Simulation summary

K2NaInBr4 [P2/m] by HSE06 -> calculated largest Eg near the Fermi energy 3.689 eV, calculated E_LUMO − E_HOMO 3.689 eV
HgZrS2 [R-3m, #166], neutral Hg monovacancy (VHg), 28-atom cell, from the pure elements by r2SCAN (remark: doubtful: it includes the strain energy of another functional's geometry) -> formation energy E_f 0.13 eV